According to r2SCAN meta-GGA, Sr6PdZn5 in Cmmm has an electrons per atom (filled shells, Pd 4d) of 9.7, a band centre from the Fermi level (filled shells, Pd 4d) of -2.41 eV, an electrons per atom (filled shells, Zn 3d) of 10 and a band centre from the Fermi level (filled shells, Zn 3d) of -7.22 eV. According to r²SCAN+rVV10, NiCuTe2 in P-4m2 has an electrons per atom (filled shells, Te 5p) of 4.3 and a band centre from the Fermi level (filled shells, Te 5p) of -3.40 eV. According to r2SCAN meta-GGA, Ag2Pt2Sr5 in Cmce has an electrons per atom (filled shells, Pt 5d) of 9.5, a band centre from the Fermi level (filled shells, Pt 5d) of -2.76 eV, an electrons per atom (filled shells, Ag 4d) of 9.9 and a band centre from the Fermi level (filled shells, Ag 4d) of -5.04 eV. At the r²SCAN+U+rVV10 level, CoAgCsCl4 in P21/m shows an electrons per atom (filled shells, Cl 3p) of 5.6 and a band centre from the valence band top (filled shells, Cl 3p) of -2.36 eV.